First-principles data

Crystal, Case, Method, Remark, Equilibrium length of the product's new Si-F bond [angstrom], Equilibrium length of the product's new O-H bond [angstrom]
amorphous SiO2 with 1.4 free OH per nm², "etch step (*O)3Si(OH) + HF(g) + H2O(g) → (*O)2SiF(OH) + *OH + H2O(g) (HF breaking the Si-O back bond, with H2O as the proton's relay), at the Si that starts bonded to O at 1.62, O at 1.64, O at 1.64 and O at 1.66 Å, whose 1.66 Å bond breaks, 1.45 nm² cell", r2SCAN+rVV10, "one patch of a glass that a learned potential made; one site of one small amorphous model; the surface is metastable, as it has a lower form", 1.59, 0.96